First-principles data

1. Nb₁₄ZnSn [#123]: r2SCAN Nb 4d PDOS at E_F (states/eV/Nb atom) 1.07, Zn 3d PDOS at E_F (states/eV/Zn atom) 0.052, Sn 5s PDOS at E_F (states/eV/Sn atom) 0.069, Sn 5p PDOS at E_F (states/eV/Sn atom) 0.23
2. YNi₂Ge [#62]: r2SCAN Y 4d PDOS at E_F (states/eV/Y atom) 0.48, Ni 3d PDOS at E_F (states/eV/Ni atom) 0.37, Ge 4s PDOS at E_F (states/eV/Ge atom) 0.015, Ge 4p PDOS at E_F (states/eV/Ge atom) 0.29
3. Ag₂Zn₃ [#12]: r2SCAN Ag 4d PDOS at E_F (states/eV/Ag atom) 0.029, Zn 3d PDOS at E_F (states/eV/Zn atom) 0.004
4. Ba2Au6AlGe [Immm]: r2SCAN Ba 5d PDOS at E_F (states/eV/Ba atom) 0.42, Au 5d PDOS at E_F (states/eV/Au atom) 0.050, Al 3p PDOS at E_F (states/eV/Al atom) 0.35, Ge 4s PDOS at E_F (states/eV/Ge atom) 0.069, Ge 4p PDOS at E_F (states/eV/Ge atom) 0.38
5. VMn₂Ga₅ [#139]: r2SCAN V 3d PDOS at E_F (states/eV/V atom) 1.19, Mn 3d PDOS at E_F (states/eV/Mn atom) 0.54, Ga 4s PDOS at E_F (states/eV/Ga atom) 0.026, Ga 4p PDOS at E_F (states/eV/Ga atom) 0.14
6. Cu₂HfAl [#194]: r2SCAN Cu 3d PDOS at E_F (states/eV/Cu atom) 0.088, Hf 5d PDOS at E_F (states/eV/Hf atom) 0.65, Al 3p PDOS at E_F (states/eV/Al atom) 0.29
7. Mn3Pd4Cu [Fmmm]: r2SCAN Mn 3d PDOS at E_F (states/eV/Mn atom) 0.15, Pd 4d PDOS at E_F (states/eV/Pd atom) 0.076, Cu 3d PDOS at E_F (states/eV/Cu atom) 0.10
8. Ti2PdPt5 [Pbam]: r2SCAN Ti 3d PDOS at E_F (states/eV/Ti atom) 0.49, Pd 4d PDOS at E_F (states/eV/Pd atom) 0.066, Pt 5d PDOS at E_F (states/eV/Pt atom) 0.083
9. ScNiSn₂ [#63]: r2SCAN Sc 3d PDOS at E_F (states/eV/Sc atom) 0.83, Ni 3d PDOS at E_F (states/eV/Ni atom) 0.35, Sn 5s PDOS at E_F (states/eV/Sn atom) 0.017, Sn 5p PDOS at E_F (states/eV/Sn atom) 0.18
10. Ni2RhTe6 [P-31m]: r2SCAN+rVV10 Ni 3d PDOS at E_F (states/eV/Ni atom) 0.41, Rh 4d PDOS at E_F (states/eV/Rh atom) 0.22, Te 5s PDOS at E_F (states/eV/Te atom) 0.021, Te 5p PDOS at E_F (states/eV/Te atom) 0.38
11. PdSnTe [Pca21]: r2SCAN Pd 4d PDOS at E_F (states/eV/Pd atom) 0.077, Sn 5s PDOS at E_F (states/eV/Sn atom) 0.025, Sn 5p PDOS at E_F (states/eV/Sn atom) 0.12, Te 5s PDOS at E_F (states/eV/Te atom) 0.008, Te 5p PDOS at E_F (states/eV/Te atom) 0.26
12. Y₂RhAuGa₄ [#38]: r2SCAN Y 4d PDOS at E_F (states/eV/Y atom) 0.60, Rh 4d PDOS at E_F (states/eV/Rh atom) 0.40, Au 5d PDOS at E_F (states/eV/Au atom) 0.076, Ga 4s PDOS at E_F (states/eV/Ga atom) 0.026, Ga 4p PDOS at E_F (states/eV/Ga atom) 0.25
13. CrSbSe2 [R-3m]: r2SCAN Cr 3d PDOS at E_F (states/eV/Cr atom) 0.047, Sb 5s PDOS at E_F (states/eV/Sb atom) 0.037, Sb 5p PDOS at E_F (states/eV/Sb atom) 0.48, Se 4p PDOS at E_F (states/eV/Se atom) 0.038
14. Cr₃Fe₃GeAs₂ [#189]: r2SCAN Cr 3d PDOS at E_F (states/eV/Cr atom) 0.56, Fe 3d PDOS at E_F (states/eV/Fe atom) 0.93, Ge 4s PDOS at E_F (states/eV/Ge atom) 0.022, Ge 4p PDOS at E_F (states/eV/Ge atom) 0.24, As 4s PDOS at E_F (states/eV/As atom) 0.016, As 4p PDOS at E_F (states/eV/As atom) 0.20
15. LaW₂B₆ [#71]: r2SCAN La 5d PDOS at E_F (states/eV/La atom) 0.15, La 4f PDOS at E_F (states/eV/La atom) 0.17, W 5d PDOS at E_F (states/eV/W atom) 0.61, B 2p PDOS at E_F (states/eV/B atom) 0.12
16. KNb₄O₅F [#123]: r2SCAN Nb 4d PDOS at E_F (states/eV/Nb atom) 0.44, O 2p PDOS at E_F (states/eV/O atom) 0.027, F 2p PDOS at E_F (states/eV/F atom) 0.032
17. Ba₃Ni₂Sn₇ [#65]: r2SCAN Ba 5d PDOS at E_F (states/eV/Ba atom) 0.49, Ni 3d PDOS at E_F (states/eV/Ni atom) 0.69, Sn 5s PDOS at E_F (states/eV/Sn atom) 0.067, Sn 5p PDOS at E_F (states/eV/Sn atom) 0.52
18. CePu₃Br₈ [#12]: r2SCAN+rVV10 Ce 5d PDOS at E_F (states/eV/Ce atom) 0.14, Ce 4f PDOS at E_F (states/eV/Ce atom) 1.81, Pu 6d PDOS at E_F (states/eV/Pu atom) 0.14, Pu 5f PDOS at E_F (states/eV/Pu atom) 0.094, Br 4p PDOS at E_F (states/eV/Br atom) 0.010
19. La₂Ni₉Si [#65]: r2SCAN La 5d PDOS at E_F (states/eV/La atom) 0.30, La 4f PDOS at E_F (states/eV/La atom) 0.047, Ni 3d PDOS at E_F (states/eV/Ni atom) 0.70, Si 3p PDOS at E_F (states/eV/Si atom) 0.37
20. MgRhTe [#216]: r2SCAN Rh 4d PDOS at E_F (states/eV/Rh atom) 0.75, Te 5s PDOS at E_F (states/eV/Te atom) 0.050, Te 5p PDOS at E_F (states/eV/Te atom) 0.47
21. La2MgIr4As3 [P-4m2]: r2SCAN La 5d PDOS at E_F (states/eV/La atom) 0.42, La 4f PDOS at E_F (states/eV/La atom) 0.086, Ir 5d PDOS at E_F (states/eV/Ir atom) 0.31, As 4s PDOS at E_F (states/eV/As atom) 0.030, As 4p PDOS at E_F (states/eV/As atom) 0.21
22. Mg₂Ir₅GeB₂ [#127]: r2SCAN Ir 5d PDOS at E_F (states/eV/Ir atom) 0.14, Ge 4s PDOS at E_F (states/eV/Ge atom) 0.010, Ge 4p PDOS at E_F (states/eV/Ge atom) 0.070, B 2p PDOS at E_F (states/eV/B atom) 0.063
23. LaRh₆Ge₃Sb [#187]: r2SCAN Sb 5p PDOS at E_F (states/eV/Sb atom) 0.17
24. La₂Mg₂Ru [#15]: r2SCAN La 5d PDOS at E_F (states/eV/La atom) 1.19, La 4f PDOS at E_F (states/eV/La atom) 0.11, Ru 4d PDOS at E_F (states/eV/Ru atom) 0.61